compound & space group & case & theory & remark & result \\
\hline
zinc-blende AlAs & F-43m & oxygen on the arsenic site (O(As)), charge -1, O relaxed off the site, no free-carrier scattering, 1e20 defects/cm³ & r²SCAN + T-matrix and Boltzmann transport & this method missed its lab check on dopants that give free carriers; the defect's scattering is probably a little low & lattice thermal conductivity at 300 K (with only the defect's force-constant change) 29.7 W/(m K) \\
LaCl₃(10-10) facet & - & reaction La* + 3 Cl* + THF(g) → La vacancy + LaCl3(THF)(g) at a top La atom (originally bonded to 8 Cl), 1.96 nm² cell & r²SCAN+rVV10 & not checked against measurements & overall reaction energy per atom removed 3.58 eV \\
OH-terminated m-HfO₂(-111) (terminal OH: 2.3 nm⁻², bridging OH: 2.3 nm⁻²) & - & surface O atom (bonded to 2 Hf, and to Ti of the adsorbate; 0.6 Å below the adsorbate-free surface's top heavy atom) beside intact adsorbed TiCl4, coverage 0.76 per nm² & r²SCAN on r²SCAN+rVV10 geometries & a bond of the surface opens & Bader charge of O (ground state) -1.15 e; Bader charge of O (with the core hole, counting its charge) -0.74 e \\
MoO(NH)Cl₃* → MoOCl₃* + NH* on the Mo/N-terminated β-Mo₂N(001) surface & - & - & RPBE//rev-vdW-DF2 & - & activation barrier from the adsorbed reactant 1.04 eV \\
AlHF on Ru(0001) & - & - & RPBE//rev-vdW-DF2 & the same calculation in rev-vdW-DF2 missed its lab check & formation energy (against Al(s) and HF(g)) -2.90 eV \\
GaN & P6₃mc & Fe solute atom at an Ga lattice site near the I1 SF on (0001), charge 0 & HSE06 on r²SCAN geometries & not checked against measurements & segregation energy (on the site nearest the fault plane, negative if bound) 0.002 eV; segregation energy (on the lowest site near the fault, negative if bound) 0.001 eV \\
α-cristobalite SiO2(101) with 4.9 single silanols per nm² & - & band of the O-H stretch of hydrogen-bonded OH bonded to Si (the lower in wavenumber of 2 such; one mode per cell) at the reacting site after the step O-H* + Hf(MeCp)2Me(OMe) → O-Hf(MeCp)2(OMe)* + CH4, 1.6 nm² cell & DFT-PBEsol & not checked against measurements; the product may have lower forms; rough, from few k-points & infrared intensity (per cell, summed over both in-plane directions) 1000 km/mol \\
Mo(CH₂CHCHCH)(ads) → Mo(ads) + CH₂CHCHCH(ads) on Mo(110) & - & - & optB88-vdW//rev-vdW-DF2 & this method puts whole depositions too far uphill & reaction energy (each species adsorbed separately) -0.08 eV \\
electron-attachment-induced cleavage of vapor-phase GaFCl₂ into neutral GaFCl and the atomic chlorine anion & - & - & r²SCAN-D4//ωB97X-D3(BJ) & not checked against measurements & thermochemical threshold energy at 0 K 0.50 eV \\
surface reaction CH₃CC* + O* ⟶ CH₂CC* + OH* on the W(110) slab & - & - & rev-vdW-DF2 & - & C-H distance in the transition state (breaking bond) 1.50 Å; H-O distance in the transition state (forming bond) 1.18 Å; magnitude of the transition state's imaginary frequency (rigid slab) 1206 cm-1; net Bader charge on the adsorbate in the transition state -2.26 e; zero-point correction to the forward barrier -0.15 eV \\
ordered Hf₀.₅Zr₀.₅O₂ & Pc & nitrogen in an interstitial position (Nᵢ), polar orthorhombic phase, Hf and Zr in alternate (001) planes, charge 0, spin 1/2, about C1 symmetry, nucleus: Zr with 7 O at 2.03 to 2.27 Å, 4.58 Å from the atom with the most spin & r²SCAN on HSE06 geometries & the isotropic part lacks core polarization; in a test radical the isotropic part was over 25% off the all-electron value & axial ⁹¹Zr hyperfine coupling b (A∥ = a + 2b) -0.70 MHz \\
the reaction CHC(CF3)O* + O* → CC(CF3)O* + OH* on Rh(211) & - & - & rev-vdW-DF2 & - & C-H distance in the transition state (breaking bond) 1.35 Å; H-O distance in the transition state (forming bond) 1.35 Å; magnitude of the transition state's imaginary frequency (rigid slab) 1447 cm-1; net Bader charge on the adsorbate in the transition state -1.33 e; zero-point correction to the forward barrier -0.17 eV \\